Calculated properties

compound & system & theory & remark & ground-state 2S + 1 value \\
\hline
gaseous WCp & name: (cyclopentadienyl)tungsten & ωB97M-V//ωB97X-D3(BJ) & a ground state's spin is unsure; a structure keeps a stray imaginary mode & 4 \\
gaseous LaBr2⁻ & anion of: lanthanum dibromide & ωB97M-V//ωB97X-D3(BJ) & - & 1 \\
gaseous OsCl⁻ & anion of: osmium monochloride & ωB97M-V//ωB97X-D3(BJ) & - & 5 \\
gaseous MoOCl(NH2)⁺ & cation of: amidochlorooxomolybdenum & ωB97M-V//ωB97X-D3(BJ) & - & 2 \\